Simulation summary

Calculations on BiPTe$_{3}$ (space group R3m) with rVV10 yield a formation energy of 0.02 eV per atom. Calculations on Sr2PtNiO6 (space group R-3) with HSE06 (remark: doubtful: it includes the strain energy of another functional's geometry) yield a formation energy of -1.49 eV per atom. Calculations on Cd$_{3}$Zn$_{2}$Se$_{3}$TeS (space group Cm) with HSE06 yield a formation energy of -0.73 eV per atom. Calculations on W2TiSi2C5 (space group P3m1) with PBEsol yield a formation energy of 0.23 eV per atom. With AM05, we obtain for Ni2CoCuSn4 (space group P-3m1) (remark: doubtful: it includes the strain energy of another functional's geometry) a formation energy of -0.18 eV per atom. Calculations on W2Cu5Pt7Ni2 (space group I-42m) with MS1 (remark: doubtful: it includes the strain energy of another functional's geometry) yield a formation energy of -0.09 eV per atom. Experiment gives YPd (phase not stated) a formation enthalpy of -190 kJ/mol (298 K, high temperature calorimetry). With optB88-vdW, we obtain for YPd (space group Cmcm) a formation energy of -0.99 eV per atom. With PET-OMat-S+D3(BJ) (machine-learned potential), we obtain for Ca$_{4}$BiTe$_{2}$Br (space group Cccm) a formation energy of -1.54 eV per atom. With SevenNet-l3i5 (machine-learned potential), we obtain for SnSc$_{2}$Te$_{4}$ (space group R3m) (remark: doubtful: it includes the strain energy of another functional's geometry) a formation energy of -0.90 eV per atom. Calculations on Hf4Mn2Fe3Co3 (space group P-1) with MACE-MPA-0 (machine-learned potential) yield a formation energy of -0.35 eV per atom. With MS-B86bl, we obtain for Ta2Cr3 (space group I4/mmm) (remark: doubtful: it includes the strain energy of another functional's geometry) a formation energy of 0.07 eV per atom. With SevenNet-0 (machine-learned potential), we obtain for MoPt3Te8 (space group C2/m) (remark: doubtful: it includes the strain energy of another functional's geometry) a formation energy of -0.33 eV per atom. Calculations on InGa$_{6}$N$_{4}$As$_{3}$ (space group R3m) with HSE06 (remark: doubtful: it includes the strain energy of another functional's geometry) yield a formation energy of -0.10 eV per atom. With HSE06, we obtain for CsNaZn$_{2}$P$_{2}$ (space group P4mm) a formation energy of -0.44 eV per atom. Calculations on MgCoIr$_{2}$B (space group P4/mmm) with BEEF-vdW yield a formation energy of -0.22 eV per atom. With HSE06, we obtain for Mn$_{2}$Fe$_{2}$PtNi$_{3}$ (space group C2/m) (remark: doubtful: it includes the strain energy of another functional's geometry) a formation energy of -0.13 eV per atom. Calculations on CaPtAl$_{4}$Ge$_{2}$ (space group R$\bar{3}$m) with BEEF-vdW yield a formation energy of -0.55 eV per atom. With PBEsol, we obtain for SrSbAsO$_{6}$ (space group P$\bar{3}$1m) a formation energy of -1.85 eV per atom. In the lab, KNaUCl6 (phase not stated) shows a formation enthalpy of -452 kcal/mol, or -2.178 eV/atom (298 K). Calculations on KNaUCl6 (space group Cm) with r2SCAN (remark: doubtful: it includes the strain energy of another functional's geometry) yield a formation energy of -2.16 eV per atom. Calculations on In6AlAs2Bi5 (space group Cm) with LDA (remark: doubtful: it includes the strain energy of another functional's geometry) yield a formation energy of -0.02 eV per atom. With HSE06, we obtain for WSn$_{2}$S$_{4}$Se$_{2}$ (space group P$\bar{1}$) (ordered variant in P$\bar{1}$) (remark: doubtful: it includes the strain energy of another functional's geometry) a formation energy of -0.41 eV per atom. With PBEsol, we obtain for Pt2Ag3 (space group I4/mmm) a formation energy of 0.03 eV per atom. Calculations on P$_{4}$Te$_{3}$ (space group R$\bar{3}$m) with SevenNet-l3i5 (machine-learned potential) (remark: doubtful: it relaxed to a cell whose proportions differ from the given one's by over 8%) yield a formation energy of 0.21 eV per atom. Calculations on NiCu$_{4}$Al$_{5}$ (space group P3m1) with mBEEF (remark: doubtful: it includes the strain energy of another functional's geometry) yield a formation energy of -0.16 eV per atom. With r2SCAN, we obtain for Cs$_{2}$Mg$_{2}$Zn$_{6}$As$_{3}$P$_{3}$ (space group C2) (ordered C2 structure with 67% unlike-atom pairs) a formation energy of -0.52 eV per atom. Calculations on TiSTe (space group I2$_{1}$2$_{1}$2$_{1}$) with PBEsol yield a formation energy of -0.66 eV per atom. With optB88-vdW, we obtain for U$_{3}$Si$_{2}$Ge$_{2}$ (space group I4/mmm) (remark: doubtful: it includes the strain energy of another functional's geometry) a formation energy of -0.12 eV per atom. Calculations on Pb$_{2}$SnMgTe$_{4}$ (space group R$\bar{3}$m) with SevenNet-0 (machine-learned potential) yield a formation energy of -0.50 eV per atom. With HSE06, we obtain for Tl$_{3}$MnCl$_{5}$ (space group I4/mcm) a formation energy of -1.26 eV per atom. Calculations on ZrW$_{2}$CrN$_{2}$ (space group P4mm) with RPA@r²SCAN yield a formation energy of -0.59 eV per atom. With PBEsol, we obtain for Ni$_{2}$AgSn$_{6}$ (space group C2/m) a formation energy of -0.10 eV per atom. With MS1, we obtain for MnNi$_{6}$Sn (space group P4/mmm) (remark: doubtful: it includes the strain energy of another functional's geometry) a formation energy of -0.18 eV per atom.